Simulation summary

compound	system	method	remark	result
decomposition of surface-bound CFO to surface-bound CO and fluorine adatom on Ir(211)	-	harmonic transition-state theory on RPBE//rev-vdW-DF2	the saddle is mainly another motion than the bond's breaking	log10 of the forward rate constant in s⁻¹ (200 °C) 8.9; log10 of the forward rate constant in s⁻¹ (300 °C) 9.6; log10 of the forward rate constant in s⁻¹ (400 °C) 10.2; log10 of the backward rate constant in s⁻¹ (300 °C, per site at unit coverages) -1.3
the reaction CO* → C* + O* on Ru(0001)	-	harmonic transition-state theory on RPBE//rev-vdW-DF2	-	log10 of the forward rate constant in s⁻¹ (200 °C) -12.9; log10 of the forward rate constant in s⁻¹ (300 °C) -8.5; log10 of the forward rate constant in s⁻¹ (400 °C) -5.4; log10 of the backward rate constant in s⁻¹ (300 °C, per site at unit coverages) -5.5; log10 of the reaction probability per collision from the gas (300 °C) -10.1
the reaction CH3CHOH* → CH2CHOH* + H* on Co(0001)	-	harmonic transition-state theory on r2SCAN+rVV10//rev-vdW-DF2	the same calculation in rev-vdW-DF2 missed its lab check on barriers	log10 of the forward rate constant in s⁻¹ (200 °C) 10.3; log10 of the forward rate constant in s⁻¹ (300 °C) 10.8; log10 of the forward rate constant in s⁻¹ (400 °C) 11.1; log10 of the backward rate constant in s⁻¹ (300 °C, per site at unit coverages) 6.8
decomposition of surface-bound CH3C(CH)O to surface-bound CH3C(C)O and hydrogen adatom on Ni(111)	-	harmonic transition-state theory on r2SCAN+rVV10//rev-vdW-DF2	the same calculation in rev-vdW-DF2 missed its lab check on barriers	log10 of the forward rate constant in s⁻¹ (200 °C) 6.6; log10 of the forward rate constant in s⁻¹ (300 °C) 7.8; log10 of the forward rate constant in s⁻¹ (400 °C) 8.6; log10 of the backward rate constant in s⁻¹ (300 °C, per site at unit coverages) 8.3
reaction MoH2Cp2* + O* → MoH2(cyclo[CCHCHCHCH])(Cp)* + OH* on Mo(321)	-	harmonic transition-state theory on optB88-vdW//rev-vdW-DF2	the same calculation in rev-vdW-DF2 missed its lab check on barriers; a much lower path may exist	log10 of the forward rate constant in s⁻¹ (200 °C, per site at unit coverages) -8.7; log10 of the forward rate constant in s⁻¹ (300 °C, per site at unit coverages) -4.9; log10 of the forward rate constant in s⁻¹ (400 °C, per site at unit coverages) -2.2; log10 of the backward rate constant in s⁻¹ (300 °C, per site at unit coverages) -9.3
decomposition of surface-bound CH3CHC to surface-bound CH2CHC and hydrogen adatom on Rh(111)	-	harmonic transition-state theory on rev-vdW-DF2	this method missed its lab check on barriers	log10 of the forward rate constant in s⁻¹ (200 °C) 6.3; log10 of the forward rate constant in s⁻¹ (300 °C) 7.4; log10 of the forward rate constant in s⁻¹ (400 °C) 8.2; log10 of the backward rate constant in s⁻¹ (300 °C, per site at unit coverages) 7.5
the reaction CH2N* → CH2* + N* on Si-terminated CoSi2(111)	-	harmonic transition-state theory on r2SCAN+rVV10//rev-vdW-DF2	the same calculation in rev-vdW-DF2 missed its lab check on barriers	log10 of the forward rate constant in s⁻¹ (200 °C) -7.2; log10 of the forward rate constant in s⁻¹ (300 °C) -3.8; log10 of the forward rate constant in s⁻¹ (400 °C) -1.3
reaction Ru(CH3NC(CH3)NCH2)(Me-amd)* → Ru(Me-amd)* + CH3NC(CH3)NCH2* on Al-terminated RuAl(100)	Me-amd: N,N'-dimethylacetamidinate	harmonic transition-state theory on r2SCAN+rVV10//rev-vdW-DF2	the same calculation in rev-vdW-DF2 missed its lab check on barriers; the barrier may be far too high, as the path may not begin at the reactant's lowest pose	log10 of the forward rate constant in s⁻¹ (200 °C) -2.9; log10 of the forward rate constant in s⁻¹ (300 °C) 0.0; log10 of the forward rate constant in s⁻¹ (400 °C) 2.0; log10 of the backward rate constant in s⁻¹ (300 °C, per site at unit coverages) 4.6
step in which adsorbed IrH(PF3)4 and adsorbed H react to give adsorbed Ir(PF3)4 and adsorbed H2 on Al/Ir-terminated IrAl(110)	-	harmonic transition-state theory on RPBE//rev-vdW-DF2	only an estimate, as no saddle converged	log10 of the forward rate constant in s⁻¹ (200 °C, per site at unit coverages) -17.0; log10 of the forward rate constant in s⁻¹ (300 °C, per site at unit coverages) -12.0; log10 of the forward rate constant in s⁻¹ (400 °C, per site at unit coverages) -8.6; log10 of the backward rate constant in s⁻¹ (300 °C, per site at unit coverages) -2.9
decomposition of adsorbed SiI2OCH(CH2N(CH3)2)(CH3) to adsorbed SiIOCH(CH2N(CH3)2)(CH3) and adsorbed I over the Ni/Si-terminated (111) surface of NiSi	-	harmonic transition-state theory on r2SCAN+rVV10//rev-vdW-DF2	the same calculation in rev-vdW-DF2 missed its lab check on barriers	log10 of the forward rate constant in s⁻¹ (200 °C) 11.6; log10 of the forward rate constant in s⁻¹ (300 °C) 11.8; log10 of the forward rate constant in s⁻¹ (400 °C) 12.0; log10 of the backward rate constant in s⁻¹ (300 °C, per site at unit coverages) 7.9
SiBrCl3(ads) → SiBrCl2(ads) + Cl(ads) on Si-terminated TaSi2(10-12)	-	harmonic transition-state theory on r2SCAN+rVV10//rev-vdW-DF2	the same calculation in rev-vdW-DF2 missed its lab check on barriers	log10 of the forward rate constant in s⁻¹ (200 °C) 6.7; log10 of the forward rate constant in s⁻¹ (300 °C) 7.7; log10 of the forward rate constant in s⁻¹ (400 °C) 8.4; log10 of the backward rate constant in s⁻¹ (300 °C, per site at unit coverages) -2.3; log10 of the reaction probability per collision from the gas (300 °C) -5.3
reaction CH3C(C)CH2* + O* → CH3C(C)CH* + OH* on the W(110) surface	-	harmonic transition-state theory on rev-vdW-DF2	this method missed its lab check on barriers	log10 of the forward rate constant in s⁻¹ (200 °C, per site at unit coverages) 0.7; log10 of the forward rate constant in s⁻¹ (300 °C, per site at unit coverages) 2.9; log10 of the forward rate constant in s⁻¹ (400 °C, per site at unit coverages) 4.5; log10 of the backward rate constant in s⁻¹ (300 °C, per site at unit coverages) 8.4
decomposition of adsorbed C2H2 to 2 CH* on tetragonal MoSi2(112) terminated by Si	-	harmonic transition-state theory on rev-vdW-DF2	this method missed its lab check on barriers; the surface itself rearranges	log10 of the forward rate constant in s⁻¹ (200 °C) 2.2; log10 of the forward rate constant in s⁻¹ (300 °C) 4.1; log10 of the forward rate constant in s⁻¹ (400 °C) 5.5; log10 of the backward rate constant in s⁻¹ (300 °C, per site at unit coverages) -1.4; log10 of the reaction probability per collision from the gas (300 °C) 0.0
the reaction CCCCC* → CCCC* + C* on Si-terminated C54-TiSi2(111)	-	harmonic transition-state theory on rev-vdW-DF2	this method missed its lab check on barriers; the surface itself rearranges; the barrier may be too low, as DFT didn't follow the whole path	log10 of the forward rate constant in s⁻¹ (200 °C) -1.4; log10 of the forward rate constant in s⁻¹ (300 °C) 1.2; log10 of the forward rate constant in s⁻¹ (400 °C) 3.0; log10 of the backward rate constant in s⁻¹ (300 °C, per site at unit coverages) 4.1
WOCl4* + H* -> WOCl3* + HCl* step on the Si-terminated tetragonal WSi2(112) slab	-	harmonic transition-state theory on rev-vdW-DF2	this method missed its lab check on barriers; the saddle is only one stage's, and another may be higher; a lower path, on which other bonds change too, may exist; the barrier may be far too high, as the path may not begin at the reactant's lowest pose; DFT didn't follow the whole path	log10 of the forward rate constant in s⁻¹ (200 °C, per site at unit coverages) -8.0; log10 of the forward rate constant in s⁻¹ (300 °C, per site at unit coverages) -4.3; log10 of the forward rate constant in s⁻¹ (400 °C, per site at unit coverages) -1.7
elementary step CH3* → CH2* + H* on the Si-terminated (011) surface of IrSi (axes b < a < c)	-	harmonic transition-state theory on r2SCAN+rVV10//rev-vdW-DF2	the same calculation in rev-vdW-DF2 missed its lab check on barriers	log10 of the forward rate constant in s⁻¹ (200 °C) 1.6; log10 of the forward rate constant in s⁻¹ (300 °C) 3.4; log10 of the forward rate constant in s⁻¹ (400 °C) 4.8; log10 of the backward rate constant in s⁻¹ (300 °C, per site at unit coverages) 7.4